Computed values

| Formula | Symmetry | System | Method | Calculated direct gap E_g,dir [eV] | experimental value |
|---|---|---|---|---|---|
| PbGeO2 | Cm, #8 | - | LDA | 1.408 | - |
| ordered Cd0.5Zn0.5S | Cm, #8 | lattice fixed to that of CdZnSe2 | PBE0@PBE | 2.726 | - |
| potassium antimonide | P63/mmc, #194 | - | r2SCAN | 0.769 | band gap = 1.1 eV (hexagonal, n-type photocathode) |
| cubic double perovskite Ba2YBiO6 | - | - | GW (G0W0 from PBEsol) | 3.452 | - |
| Al3PAs2 | Imm2, #44 | - | HSE06@PBE | 2.265 | - |
| CdHfAs2 | R3m, #160 | under an applied pressure of 1 GPa | HSE06@PBE | 2.004 | - |
| Li2HfWO6 | C2, #5 | - | PBE | 3.517 | - |
| SrAl2ZrO6 | R32, #155 | lattice fixed to that of BaAl2ZrO6 | B3LYP | 5.338 | - |